DFT results

1. V_O + H near the interface of a-SiO2 on a-InGaZnO4 (model 2), 5.7 Å into the a-SiO2 from interface 2: HSE06 (remark: one site in one model; the passivant doesn't stay bonded at the defect; its depth differs with its charge; this method missed its lab check) transition level above valence band of amorphous InGaZnO4 (+3/+1) 1.74 eV
2. O vacancy with added SH near the interface of amorphous Al2O3 on amorphous InGaZnO4, 0.2 Å into the a-InGaZnO4 from interface 1: HISS (remark: one site in one model; a metastable level in HSE06; the passivant doesn't stay bonded at the defect; the same calculation in HSE06 missed its lab check) transition level above valence band of amorphous InGaZnO4 (+2/+1) 1.70 eV